{"compound": "tetragonal TlInTe2", "method": "derived from AMSET without the carriers' screening of phonons (r²SCAN's bands fitted to HSE06's, with spin-orbit coupling), and from the phonons' Boltzmann equation (r²SCAN+rVV10)", "p-type zT_max at 600 K with κ_lat extrapolated from 300 K": 0.591}
{"compound": "ordered CdSe0.25S0.75", "space_group": "Pmn21", "method": "derived from AMSET without the carriers' screening of phonons (r²SCAN's bands fitted to HSE06's, with spin-orbit coupling), and from the phonons' Boltzmann equation (r²SCAN+rVV10)", "p-type zT_max at 600 K with κ_lat extrapolated from 300 K": 0.162}
{"compound": "BaTa8O14", "space_group": "Pbam", "method": "derived from AMSET without the carriers' screening of phonons (r²SCAN's bands fitted to HSE06's, with spin-orbit coupling), and from the phonons' Boltzmann equation (r²SCAN)", "p-type zT_max at 600 K with κ_lat extrapolated from 300 K": 0.0165}
{"compound": "In2Se3", "space_group": "Cc", "method": "derived from AMSET without the carriers' screening of phonons (r²SCAN's bands fitted to HSE06's, with spin-orbit coupling), and from the phonons' Boltzmann equation (r²SCAN+rVV10)", "p-type zT_max at 600 K with κ_lat extrapolated from 300 K": 0.176}